Formula	System	Method	Remark	Net s spin on the atom (in its PAW sphere) [electrons]	Net p spin on the atom (in its PAW sphere) [electrons]	Net d spin on the atom (in its PAW sphere) [electrons]
am-InGaZnO<sub>4</sub>	Zn atom (neighbours O at 1.93, 1.99, 2.05 and 2.08 Å; H at 1.74 Å; nearest metal Zn at 3.09 Å; 1.74 Å from the defect) at an O vacancy holding two H (charge +1; as two H on metals; the missing O was bonded to 2 In, 1 Ga and 1 Zn; nearest metals In at 2.1 Å, Zn at 2.2 Å, Ga at 2.3 Å, In at 2.7 Å and Zn at 3.1 Å)	DFT-r2SCAN	a learned potential made the glass; the structure isn't a minimum in HSE06; this form is never the stable one in HSE06	-0.011	0.002	0.081